Simulation summary

The (110) surface of ScSeS (C2/m) (14.5 Å film) was studied in PBEsol, where its ionization potential equals 4.26 eV.
The (101) surface plane of Ba1 Ca1 Pb1 (#129) (17.8 Å film) was studied in TASK, where its computed electronic band gap equals 0.32 eV.
A neutral Al-on-Mg antisite defect (AlMg) (next to 2 Cu and 10 Mg) in Al1 Cu1 Mg14 (#187) (48-atom cell) was studied in HISS (remark: doubtful), where its density of electronic states g(E) within roughly 0.4 eV on either side of the Fermi level equals 0.282 states/eV per atom.
Cr1 Mn2 Ti1 Zr2 (#63) was studied in PBEsol, where its density of electronic states g(E) within roughly 0.4 eV on either side of the Fermi level equals 1.025 states/eV per atom, its polycrystalline shear modulus in the Voigt-Reuss-Hill approximation equals 35.67 GPa, its VRH-averaged elastic modulus E equals 100.2 GPa, its maximum zone-centre phonon frequency ω_max of the modelled cell equals 340.1 cm^-1, its ν_VRH equals 0.404 and its v_L (polycrystal) equals 5.533 km s⁻¹.
W incorporated on the Ta sublattice (WTa) (site 1 of 2) in Ir1 Ta1 (#51) (1 in 12) was studied in r²SCAN, where its lattice parameter a equals 13.76 angstrom, its lattice parameter b equals 2.852 angstrom, its unit-cell edge length c equals 4.825 angstrom, its avg. dopant–NN distance (12 neighbors) equals 2.798 angstrom and its volume change per atom equals -0.524 %.
The (110) surface plane of Fe4 Ga1 Zn1 (#12) (14.0 Å film) was studied in HISS (remark: doubtful), where its spin polarization near the Fermi level equals -3.88 %.
A neutral Ge-on-Al antisite defect (GeAl) in Al3 Ge2 Pt1 Y3 (#189) (27-atom cell, from the pure elements) was studied in PBEsol, where its formation energy equals 0.62 eV.
Zr substituting for Y (site 2 of 2) in La3Y2ScO9 (Cm) (1 in 4) was studied in PBEsol, where its lattice parameter a equals 19.46 angstrom, its lattice parameter b equals 3.762 angstrom, its unit-cell edge length c equals 5.906 angstrom, its avg. dopant–NN distance (7 neighbors) equals 2.201 angstrom and its volume change per atom equals -0.454 %.
Within HSE06, the (100) surface plane of Li1 Na2 P1 Se4 (#82) (7.1 Å film) is found to have a mean nearest-neighbour (NN) spacing of 2.429 angstrom, a slab thickness between the outermost nuclei of 6.119 angstrom and a minimum nearest-neighbour distance of 2.173 angstrom.
The (11-20) surface plane of Be1 S3 Te2 Zn4 (#160) (5.9 Å film) was studied in HSE06, where its specific surface energy equals 0.20 J m-2.
The (101) surface plane of Be1 Cu2 I4 (#121) (15.8 Å film) was studied in PBEsol, where its specific surface energy equals 0.14 J m-2.
The (110) surface plane of ordered GeSe0.25Te0.75 (#13) (10.4 Å film) was studied in r²SCAN (remark: doubtful: the cells may differ in a second way, such as a distortion that only some of them made, so their differences needn't come from the stated change), where its specific surface energy equals 0.16 J m-2.
Al incorporated on the Cd sublattice (AlCd) in Ba1 Cd1 O1 Se1 (#186) (1 in 8) was studied in r2SCAN+D4, where its substitutional energy equals -0.65 eV.
ordered LaP0.8Sb0.2 (#12) was studied in PBEsol, where its bulk modulus equals 72 GPa.
The (100) surface plane of Au1 Pd1 Si2 Sr1 (#119) (6.5 Å film) was studied in GAM, where its work function equals 3.77 eV.
Within PET-OMat-S (machine-learned potential), Bi1 Sc3 Se6 (#11) is found to have a polycrystalline shear modulus in the Voigt-Reuss-Hill approximation of 24.23 GPa, a VRH-averaged elastic modulus E of 63.19 GPa, a maximum zone-centre phonon frequency ω_max of the modelled cell of 260.4 cm^-1, a ν_VRH of 0.304, a v_L (polycrystal) of 3.937 km s⁻¹ and a speed of sound (shear waves, polycrystal) of 2.090 km s⁻¹.